First-principles data

r2SCAN+rVV10 gives MgSO3·5H2O (P1) (no spin) a calculated least direct gap of 5.65 eV.